With r2SCAN, we obtain for Ba4O12Sn3Y in Im-3m an ε_2 at 0.5 eV excluding the intraband (Drude) term of 1.3, an ε_2 at 0.75 eV excluding the intraband (Drude) term of 1.1, an ε_2 at 1 eV excluding the intraband (Drude) term of 0.49, an ε_2 at 1.25 eV excluding the intraband (Drude) term of 0.47, an ε_2 at 1.5 eV excluding the intraband (Drude) term of 0.47 and an ε_2 at 2 eV excluding the intraband (Drude) term of 0.10.